Simulation summary

PbB2O3F2 (P31m) | r²SCAN | rms vibrational amplitude of lead in the c direction at 298 K: 0.088 angstrom | root-mean-square displacement of lead perpendicular to the c axis at 298 K: 0.089 angstrom | rms vibrational amplitude of boron in the c direction at 298 K: 0.083 angstrom | root-mean-square displacement of boron perpendicular to the c axis at 298 K: 0.066 angstrom | rms vibrational amplitude of oxygen in the c direction at 298 K: 0.098 angstrom | root-mean-square displacement of oxygen perpendicular to the c axis at 298 K: 0.069 angstrom
NaBS2O8 (P2/c) | r²SCAN | distance to the convex hull: 0.0 meV/atom | E_coh per atom: 4.76 eV atom⁻¹ | crystallographic density D_x: 2.46 g/cm^3
Hf2N2Se (P-3m1), at 600 K | r²SCAN | third-order anharmonic force in classically sampled thermal configurations as a percent of the harmonic force: 18 | % of heat-carrying phonon scattering from 4ph processes: 17 | tunnelling contribution as a percentage of thermal conductivity: 2
In2Ag2GeO6 (C2/m), evaluated at temperature T = 600 K | r²SCAN | frequency at 50% cumulative lattice thermal conductivity for 100 nm grains: 103 cm⁻¹ | frequency at 90% cumulative lattice thermal conductivity for 100 nm grains: 216 cm⁻¹
BaPtTe (P63/mmc) | r2SCAN+rVV10 | average on-site harmonic force constant for barium: 65 N/m | average on-site harmonic force constant for platinum: 67 N/m | average on-site harmonic force constant for tellurium: 120 N/m
Ga2In6PtO8 (Fm-3m), electrons | HSE06 + SOC | S (900 K, doping 1e+18 cm⁻³): -412 μV/K | S (900 K, doping 1e+19 cm⁻³): -222 μV/K | S (900 K, doping 1e+20 cm⁻³): -80 μV/K
Tb(HCO2)3 (R3m) | r²SCAN | rms vibrational amplitude of oxygen in the c direction at 298 K: 0.096 angstrom | root-mean-square displacement of oxygen perpendicular to the c axis at 298 K: 0.112 angstrom
BaSbF5 (Pbcm), holes | r2SCAN + SOC | S (600 K, doping 1e+18 cm⁻³): 703 μV/K | S (600 K, doping 1e+19 cm⁻³): 505 μV/K | S (600 K, doping 1e+20 cm⁻³): 308 μV/K | S (600 K, doping 1e+21 cm⁻³): 128 μV/K
SrSiO3 (Pna21) | r²SCAN | isochoric specific heat capacity (298 K): 0.531 J/g·K
stannite Cu2ZnSiS4 (I-42m) | r²SCAN | C11: 122 GPa | C12: 73.7 GPa | C13: 71.8 GPa | C33: 119 GPa | C44: 52.4 GPa | C66: 52.2 GPa
AuAsSe (Pca21), evaluated at temperature T = 600 K | r2SCAN+rVV10 | median velocity of phonons carrying heat along the best-conducting direction: 1.7 km/s | median lifetime of heat-carrying phonons along the direction of highest thermal conductivity: 15 ps
PtLaO3 (Pbcm) | r²SCAN | average on-site harmonic force constant for lanthanum: 133 N/m | average on-site harmonic force constant for platinum: 452 N/m | average on-site harmonic force constant for oxygen: 178 N/m
ZrCeBa3S6 (R-3c), evaluated at temperature T = 600 K | r2SCAN+rVV10 | grain-interior phonon thermal conductivity parallel to a at 100 nm grain size: 0.72 W/mK | κ_L ∥ b (within one 100 nm grain): 0.72 W/mK | single-grain lattice thermal conductivity κ_l (c axis, 100 nm grain): 1.1 W/mK
ZrLa2S5 (Pnma), electrons | r2SCAN + SOC | S (300 K, doping 1e+18 cm⁻³): -470 μV/K | S (300 K, doping 1e+19 cm⁻³): -276 μV/K | S (300 K, doping 1e+20 cm⁻³): -110 μV/K | S (300 K, doping 1e+21 cm⁻³): -28 μV/K
VY3O6 (Cmc21) | r2SCAN+U | root-mean-square displacement of Y along one axis at 0 K: 0.035 angstrom | root-mean-square displacement of V along one axis at 0 K: 0.039 angstrom | root-mean-square displacement of O along one axis at 0 K: 0.056 angstrom
clinohedrite (CaZnSiO4·H2O), evaluated at temperature T = 600 K | r²SCAN | grain-interior phonon thermal conductivity parallel to a at 100 nm grain size: 2.2 W/mK | κ_L ∥ b (within one 100 nm grain): 1.8 W/mK | single-grain lattice thermal conductivity κ_l (c axis, 100 nm grain): 2.3 W/mK
NiP2TeO8 (P-1) | r2SCAN+U and HSE06 | position of the strongest infrared absorption band: 1074 cm⁻¹ | intensity of the strongest IR band: 1010 km/mol | total intensity of the IR-active modes: 9941 km/mol | frequency of the highest polar LO mode: 1275 cm⁻¹
HfAu (P4/nmm) | r²SCAN | average on-site harmonic force constant for hafnium: 175 N/m | average on-site harmonic force constant for gold: 112 N/m
Al4IrY2Ge2 (I4/mmm) | PBEsol + SOC | electron-phonon coupling parameter λ_ep: 0.17 | percentage of the electron-phonon coupling constant λ from the three lowest branches: 18 % | superconducting transition temperature: 0.00 K | anisotropic superconducting transition temperature: 0.00 K | γ (with electron-phonon mass enhancement): 4.8 mJ/(K² mol of formula units) | N(E_F) for both spins: 0.19 per eV per atom
Ga3Sr3SbSi2O14 (P321), evaluated at temperature T = 300 K | r²SCAN | κ_ph: 2.0 W/mK | lattice thermal conductivity κ_pure of isotopically pure material: 2.0 W/mK | lattice thermal conductivity κ_L for 100 nm grains: 1.7 W/mK | phononic thermal diffusivity: 0.86 mm²/s | isochoric volumetric heat capacity: 2.28 MJ/(m³ K) | C_v-weighted anharmonic phonon linewidth as % of frequency: 2.6
ZnBa2Sb2 (Cmc21) | r2SCAN+rVV10 | average on-site harmonic force constant for barium: 65 N/m | average on-site harmonic force constant for zinc: 45 N/m | average on-site harmonic force constant for antimony: 79 N/m
Ba(N3)Cl (P21/m) | r²SCAN | isochoric specific heat capacity (298 K): 0.446 J/g·K
lithium niobite (NbLiO2), holes | PBEsol on HSE06 bands | total density-of-states effective mass at 300 K: 0.76 m₀ | band-edge effective density of states at T = 300 K: 1.7 ×10¹⁹ per cm³ | modelled thermoelectric power at 1 × 10¹⁸ carriers/cm³ and 300 K: 400 μV/K | PF_max (model, 300 K): 7.5 μW/(cm K²) | electronic part of the relative permittivity (ε_el): 7.50 | total dielectric constant (electronic + ionic): 14.0
C8H20Br2CoO6 (P-1) | r2SCAN+rVV10 | phonon cut-off frequency ν_max: 3448 cm⁻¹ | highest LO phonon frequency at Γ: 3448 cm⁻¹ | mean phonon frequency: 1190 cm⁻¹ | Debye temperature from the mean phonon frequency: 2284 K | largest phonon DOS gap: 1329 cm⁻¹ | zero-point energy (ZPE): 221.4 meV/atom